non-crystalline In-Ga oxide of metal composition In:Ga = 3:1, O atom (bonded to 1 In and 2 Ga at 1.86 to 2.43 Å), defect-free, quenched sample 2 by HSE06 on r2SCAN geometries (remark: such values missed their lab check; a learned potential made the glass) => C_Q(¹⁷O) 5.16 MHz
InGaZnO4 (amorphous, low density, 4.75 g/cm³), O atom (bonded to 2 In and 1 Ga; 3.88 Å from the defect) at an O vacancy holding one H (charge +1; as H on metal; the missing O was bonded to 2 In and 1 Ga; nearest metals Ga at 1.9 Å, In at 2.4 Å, In at 2.9 Å, Zn at 3.3 Å and Zn at 4.0 Å) by r²SCAN (remark: such values missed their lab check; a learned potential made the glass) => C_Q(¹⁷O) 3.16 MHz, η_Q 0.86
amorphous Ga-Zn oxide (Ga:Zn = 1:5), O atom (bonded to 4 Zn at 1.93 to 2.05 Å) (the higher in coupling of 2 such), defect-free, quenched sample 2 by r2SCAN with semicore states (remark: such values missed their lab check; a learned potential made the glass) => C_Q(¹⁷O) 1.57 MHz
non-crystalline Ga-Zn oxide of metal composition Ga:Zn = 1:1, O atom (bonded to 1 Ga and 2 Zn at 1.84 to 2.03 Å), defect-free, quenched sample 1 by LAK on r2SCAN geometries (remark: such values missed their lab check; a learned potential made the glass) => C_Q(¹⁷O) 3.37 MHz
amorphous In-Ga-Zn-O (In:Ga:Zn = 1:1:2), O atom (bonded to 2 In and 2 Zn; 3.26 Å from the defect) at interstitial H (charge -1; as H on metal; nearest metals Ga at 1.6 Å, Zn at 1.9 Å, Zn at 2.3 Å, In at 3.0 Å and Zn at 3.2 Å) by LAK on r2SCAN geometries (remark: such values missed their lab check; a learned potential made the glass; usually not the lowest form at this charge; includes a lasting rearrangement of the glass) => C_Q(¹⁷O) 2.21 MHz
amorphous In-Ga-Zn-O (In:Ga:Zn = 2:3:1), O atom (bonded to 3 In and 1 Ga at 2.00 to 2.26 Å), defect-free, quenched sample 1 by r²SCAN (remark: such values missed their lab check; a learned potential made the glass) => C_Q(¹⁷O) -3.81 MHz, η_Q 0.42
a-In2O3, O atom (of a hydroxyl; neighbours In at 2.15 Å (which has 5 O), In at 2.22 Å (5 O), In at 2.44 Å (6 O); H at 0.967 Å; 0.97 Å from the defect) at interstitial H (charge -1; as a hydroxyl; nearest metals In at 2.5 Å, In at 2.5 Å, In at 2.6 Å, In at 2.8 Å and In at 2.8 Å) by LAK on r2SCAN geometries (remark: such values missed their lab check; a learned potential made the glass; it may ionize in a larger cell; metals trap two of the electrons, and in HSE06 such forms are almost never as stable as charge +1; includes a lasting rearrangement of the glass) => C_Q(¹⁷O) -6.80 MHz, η_Q 0.15
amorphous In-Ga-Zn-O (In:Ga:Zn = 1:2:1), O atom (bonded to 1 In, 1 Ga and 1 Zn; 2.85 Å from the defect) at an O vacancy holding two H (charge +2; as one H on metal and a hydroxyl; the missing O was bonded to 1 In, 2 Ga and 1 Zn; nearest metals Ga at 1.7 Å, Ga at 2.2 Å, In at 2.4 Å, Zn at 2.5 Å and Zn at 3.6 Å) by HSE06 on r2SCAN geometries (remark: such values missed their lab check; a learned potential made the glass) => C_Q(¹⁷O) 4.64 MHz
non-crystalline In-Zn oxide of metal composition In:Zn = 1:1, O atom (bonded to 3 In and 1 Zn; 3.89 Å from the defect) at interstitial H (charge -1; as H on metal; nearest metals In at 1.8 Å, Zn at 1.9 Å, In at 2.5 Å, In at 2.8 Å and Zn at 2.8 Å) by r²SCAN (remark: such values missed their lab check; a learned potential made the glass; usually not the lowest form at this charge) => C_Q(¹⁷O) -1.71 MHz, η_Q 0.67
amorphous In-Ga-Zn-O (In:Ga:Zn = 1:3:6), O atom (bonded to 2 Ga and 1 Zn; 2.87 Å from the defect) at an O vacancy holding one H (charge +1; as H on metal; the missing O was bonded to 1 In, 2 Ga and 1 Zn; nearest metals Ga at 1.8 Å, Zn at 1.9 Å, In at 2.6 Å, Ga at 2.9 Å and Ga at 3.3 Å) by LAK on r2SCAN geometries (remark: such values missed their lab check; a learned potential made the glass; includes a lasting rearrangement of the glass) => C_Q(¹⁷O) 4.80 MHz
amorphous In-Ga-Zn oxide (In:Ga:Zn = 3:1:2), O atom (bonded to 2 In, 1 Ga and 1 Zn at 2.04 to 2.25 Å), defect-free, quenched sample 7 by r²SCAN (remark: such values missed their lab check; a learned potential made the glass) => C_Q(¹⁷O) 4.28 MHz, η_Q 0.69
amorphous In-Ga-Zn-O (In:Ga:Zn = 4:2:3), O atom (bonded to 2 In and 1 Ga at 1.79 to 2.17 Å), defect-free, quenched sample 5 by LAK on r2SCAN geometries (remark: such values missed their lab check; a learned potential made the glass) => C_Q(¹⁷O) 5.08 MHz
non-crystalline In-Zn oxide of metal composition In:Zn = 1:3, O atom (bonded to 1 In and 3 Zn; 3.12 Å from the defect) at an O vacancy (charge 0; the missing O was bonded to 1 In and 3 Zn; nearest metals In at 1.7 Å, Zn at 1.8 Å, Zn at 1.9 Å, Zn at 2.3 Å and Zn at 3.4 Å) by HSE06 on r2SCAN geometries (remark: such values missed their lab check; a learned potential made the glass; the sign means little, as η is near 1) => C_Q(¹⁷O) 1.55 MHz
amorphous In-Ga-Zn-O (In:Ga:Zn = 2:1:1), O atom (bonded to 1 In, 1 Ga and 1 Zn at 1.86 to 2.05 Å), defect-free, quenched sample 3 by r²SCAN (remark: such values missed their lab check; a learned potential made the glass) => C_Q(¹⁷O) 5.83 MHz, η_Q 0.35
amorphous In-Ga-Zn-O (In:Ga:Zn = 4:1:1), O atom (bonded to 1 In and 2 Ga; to 2 In and 2 Ga without the defect; 3.56 Å from the defect) at an O vacancy holding two H (charge 0; as two H on metals; the missing O was bonded to 3 In and 1 Ga; nearest metals In at 2.2 Å, In at 2.2 Å, In at 2.2 Å, Ga at 2.3 Å and In at 3.1 Å) by LAK on r2SCAN geometries (remark: such values missed their lab check; a learned potential made the glass) => C_Q(¹⁷O) 4.27 MHz
non-crystalline In-Ga oxide of metal composition In:Ga = 1:1, O atom (bonded to 2 In and 2 Ga at 1.88 to 2.23 Å), defect-free, quenched sample 2 by LAK on r2SCAN geometries (remark: such values missed their lab check; a learned potential made the glass) => C_Q(¹⁷O) -1.76 MHz
amorphous In-Ga-Zn oxide (In:Ga:Zn = 10:1:1), O atom (bonded to 3 In; 3.04 Å from the defect) at an O vacancy holding one H (charge -1; as H on metal; the missing O was bonded to 4 In; nearest metals In at 1.7 Å, In at 1.9 Å, In at 2.2 Å, In at 3.1 Å and In at 3.7 Å) by HSE06 on r2SCAN geometries (remark: such values missed their lab check; a learned potential made the glass; it may ionize in a larger cell; metals trap two of the electrons, and in HSE06 such forms are almost never as stable as charge +1) => C_Q(¹⁷O) -4.38 MHz
amorphous In-Ga-Zn-O (In:Ga:Zn = 2:2:1), O atom (bonded to 3 In and 1 Ga; 3.67 Å from the defect) at interstitial H (charge -1; as a hydroxyl; nearest metals Zn at 2.4 Å, Zn at 2.5 Å, In at 2.8 Å, In at 2.9 Å and In at 2.9 Å) by r²SCAN (remark: such values missed their lab check; a learned potential made the glass; metals trap two of the electrons, and in HSE06 such forms are almost never as stable as charge +1; includes a lasting rearrangement of the glass) => C_Q(¹⁷O) -1.99 MHz, η_Q 0.67
amorphous Ga-Zn oxide (Ga:Zn = 5:1), O atom (bonded to 3 Ga; 3.53 Å from the defect) at interstitial H (charge -1; as a hydroxyl; nearest metals Zn at 2.4 Å, Ga at 2.4 Å, Ga at 2.9 Å, Ga at 3.1 Å and Ga at 3.6 Å) by r²SCAN (remark: such values missed their lab check; a learned potential made the glass; metals trap two of the electrons, and in HSE06 such forms are almost never as stable as charge +1; includes a lasting rearrangement of the glass) => C_Q(¹⁷O) 5.59 MHz, η_Q 0.59
non-crystalline In-Ga oxide of metal composition In:Ga = 1:5, O atom (neighbours Ga at 1.87 Å (which has 4 O), Ga at 1.87 Å (5 O), Ga at 1.99 Å (4 O); 2.54 Å from the defect) at interstitial H (charge -1; as H on metal; nearest metals Ga at 1.6 Å, In at 2.5 Å, Ga at 3.0 Å, Ga at 3.2 Å and Ga at 3.5 Å) by r²SCAN (remark: such values missed their lab check; a learned potential made the glass; usually not the lowest form at this charge) => C_Q(¹⁷O) 5.64 MHz, η_Q 0.18
amorphous In-Ga-Zn-O (In:Ga:Zn = 5:1:6), O atom (bonded to 1 In and 2 Zn; 3.60 Å from the defect) at interstitial H (charge -1; as H on metal; nearest metals In at 1.9 Å, In at 2.0 Å, In at 2.2 Å, Zn at 2.9 Å and In at 3.5 Å) by LAK on r2SCAN geometries (remark: such values missed their lab check; a learned potential made the glass; usually not the lowest form at this charge; includes a lasting rearrangement of the glass; the sign means little, as η is near 1) => C_Q(¹⁷O) -2.89 MHz
amorphous In-Ga-Zn-O (In:Ga:Zn = 3:1:1), O atom (bonded to 2 In, 1 Ga and 1 Zn; 3.48 Å from the defect) at interstitial H (charge +1; as a hydroxyl; nearest metals Zn at 2.5 Å, In at 2.7 Å, Zn at 2.7 Å, In at 2.8 Å and Zn at 2.8 Å) by LAK on r2SCAN geometries (remark: such values missed their lab check; a learned potential made the glass) => C_Q(¹⁷O) 1.42 MHz
non-crystalline In-Zn oxide of metal composition In:Zn = 1:5, O atom (bonded to 4 Zn; 3.17 Å from the defect) at an O vacancy holding one H (charge -1; as H on metal; the missing O was bonded to 4 Zn; nearest metals Zn at 1.8 Å, Zn at 1.9 Å, Zn at 2.1 Å, Zn at 2.7 Å and Zn at 3.1 Å) by r²SCAN (remark: such values missed their lab check; a learned potential made the glass; it may ionize in a larger cell; metals trap two of the electrons, and in HSE06 such forms are almost never as stable as charge +1; the sign means little, as η is near 1) => C_Q(¹⁷O) -1.99 MHz, η_Q 0.94
amorphous In-Ga-Zn-O (In:Ga:Zn = 2:1:2), O atom (bonded to 2 In and 1 Zn; 3.79 Å from the defect) at interstitial H (charge -1; as H on metal; nearest metals Zn at 1.8 Å, In at 1.9 Å, Zn at 2.4 Å, In at 3.3 Å and Zn at 3.4 Å) by HSE06 on r2SCAN geometries (remark: such values missed their lab check; a learned potential made the glass; usually not the lowest form at this charge) => C_Q(¹⁷O) -3.43 MHz
a-Ga2O3, O atom (bonded to 3 Ga; 2.55 Å from the defect) at an O vacancy (charge 0; the missing O was bonded to 3 Ga; nearest metals Ga at 1.1 Å, Ga at 1.7 Å, Ga at 2.6 Å, Ga at 3.1 Å and Ga at 3.5 Å) by HSE06 on r2SCAN geometries (remark: such values missed their lab check; a learned potential made the glass) => C_Q(¹⁷O) 5.67 MHz
amorphous In-Ga oxide (In:Ga = 1:2), O atom (bonded to 1 In and 2 Ga at 1.83 to 2.14 Å), defect-free, quenched sample 2 by r²SCAN (remark: such values missed their lab check; a learned potential made the glass) => C_Q(¹⁷O) 5.34 MHz, η_Q 0.34
non-crystalline In-Zn oxide of metal composition In:Zn = 2:1, O atom (bonded to 3 In at 2.04 to 2.15 Å), defect-free, quenched sample 1 by HSE06 on r2SCAN geometries (remark: such values missed their lab check; a learned potential made the glass) => C_Q(¹⁷O) 4.89 MHz